| formula | case | theory | remark | Bader charge of Mo (ground state) [e] | Bader charge of Mo (with the core hole, counting its charge) [e] |
|---|---|---|---|---|---|
| adsorbate-free Mo (110) facet | surface Mo atom (bonded to 10 Mo, and to 2 C and Ru of the adsorbate; 0.1 Å above the adsorbate-free surface's top heavy atom; one of 2 alike) beside intact adsorbed Ru(EtCp)2, surface concentration Γ = 0.89 nm⁻² | r²SCAN on r²SCAN+rVV10 geometries | partly dissociated, with a bond stretched by over 18% | 0.38 | -0.10 |